1. lutetium monosilicide (No. 63), Si randomly substituted for Lu, c = 6.2/100 per lattice site, or 12% relative to Lu sites only: r2SCAN on PBEsol geometries (remark: many defects may have changed form on relaxing) approximate relative contribution of lutetium to the PDOS at E_F 80 %, approximate relative contribution of silicon to the PDOS at E_F 20 %